First-principles data

Task: estimate the HSE06 on r2SCAN geometries result for an In atom (bonded to 6 O; 3.23 Å from the defect) at interstitial H (charge -1; as H on metal; nearest metals Zn at 1.7 Å, In at 2.1 Å, Zn at 2.9 Å, Ga at 3.0 Å and In at 3.2 Å) in InGaZnO₄ with an amorphous structure (remark: such values missed their lab check, which had only other elements; a learned potential made the glass; usually not the lowest form at this charge; includes a lasting rearrangement of the glass; the sign means little, as η is near 1).
Answer: ¹¹⁵In C_Q -116 MHz